DFT results

crystal, symmetry, case, functional, remark, result
Rb4IrO4, "C2/m, no. 12", -, MACE-MPA-0+D3(BJ) (machine-learned potential), -, atomic volume 21.4 Å³ per atom
Pt3PdFe4, "P4mm, no. 99", -, DFT (LDA), -, formation energy from the elements -0.08 eV/atom
FePt2Ga, "I4/mmm, no. 139", +2% axial strain in the [001] direction, optB88-vdW, -, net spin moment 0.83 μ_B/atom
ordered LaBiO2I1.5Br0.5, "I4mm, no. 107", -, optB88-vdW, -, atomic volume 25.4 Å³ per atom
BaCa2CdSi2O8, "P-3m1, no. 164", at the lattice parameters of BaCa2MgSi2O8, DFT-PBEsol, doubtful, hole conductivity effective mass (directional harmonic mean) 1.713 m0
BiInOS2, P4/nmm, -, BEEF-vdW, doubtful, hole conductivity effective mass (directional harmonic mean) 1.182 m0
TiTa2Ge2, "P4/mbm, no. 127", +4.5% [001]/[100] shear strain, PET-OMAD-S (machine-learned potential), -, strain energy per atom 11.63 meV per atom; shear stress τ 5.193 GPa
CrAs2, "Pnn2, no. 34", -, mBJ, -, net spin moment 0.00 μ_B/atom
Cr3Au5, "Cmmm, no. 65", +3% isotropic strain within the (001) plane, PET-OMat-S (machine-learned potential), not the ground state, strain energy per atom 11.98 meV per atom; mean biaxial stress (tension positive) 3.462 GPa
ScCoF6, "R-3, no. 148", -, PET-OMat-S (machine-learned potential), -, polycrystalline shear modulus in the Voigt-Reuss-Hill approximation 31.91 GPa; E_VRH 67.46 GPa; elastic stiffness coefficient c11 62.73 GPa; elastic stiffness coefficient c12 -18.46 GPa; elastic stiffness coefficient c13 21.24 GPa; elastic stiffness coefficient c33 84.20 GPa
LiBSe2, "I-42d, no. 122", -0.5% axial strain in the [001] direction, MACE-MPA-0 (machine-learned potential), -, atomic volume 18.1 Å³ per atom
ordered NbGa0.5Al1.5, "R-3m, no. 166", -, PET-MAD-S 1.6 (machine-learned potential), without LO-TO splitting, maximum zone-center phonon frequency (no LO-TO splitting) 555 cm-1
ZnCuSi2O6, "R3, no. 146", -, MACE-MPA-0 (machine-learned potential), without LO-TO splitting, maximum zone-center phonon frequency (no LO-TO splitting) 721 cm-1
K4AuCuAsP, Cm, at 3 GPa, HSE12, -, theoretical min. direct gap 2.021 eV
Ba2CaAs2, "Ibam, no. 72", -, DFT-PBEsol, -, hole conductivity effective mass (directional harmonic mean) 0.277 m0
Pd6AuCu2Sn3, "Pmmm, no. 47", -, DFT-PBEsol, -, θD from elastic constants 275.4 K
UCo2Si2, Fmmm, +3% biaxial strain in the (001) plane, MACE-MPA-0 (machine-learned potential), -, strain energy per atom 16.36 meV per atom; mean biaxial stress (tension positive) 5.840 GPa
InAl5P2As4, "P3m1, no. 156", "-1.5% equibiaxial strain in (0001), other strain components zero", hybrid DFT (HSE06), -, absorption edge at α = 10 μm⁻¹ 3.487 eV; reflectance at 589 nm 25.00 %; 589 nm refractive index 3.000; extinction coefficient κ (λ = 589 nm) 0.002; 193 nm refractive index 2.017; extinction coefficient κ (λ = 193 nm) 2.850
W2TiS2Se4, P3m1, -3.6% uniaxial strain along [11-20], HSE12, -, electronic DOS in a window of about ±0.2 eV centered on the Fermi energy 0.066 states/eV per atom
Cd5Be2Se2Te5, "R3m, no. 160", -, SevenNet-l3i5+D3(BJ) (machine-learned potential), without LO-TO splitting, maximum zone-center phonon frequency (no LO-TO splitting) 439 cm-1
Mn4Co8ZnIn3, "Pm-3m, no. 221", "+1% equibiaxial strain in (110), other strain components zero", hybrid DFT (HSE06), -, theoretical electronic band gap 0.00 eV
ordered Cd0.4Zn0.6S0.2Te0.8, "R3m, no. 160", -, DFT (r2SCAN), -, hole conductivity effective mass (directional harmonic mean) 0.250 m0
FrRbK2Cl4, "P2/m, no. 10", -, DFT-PBEsol, -, bulk modulus K 17 GPa
RhFe7, Fm-3m, on the lattice of RhNi7, r2SCAN+rVV10, -, net spin moment 2.47 μ_B/atom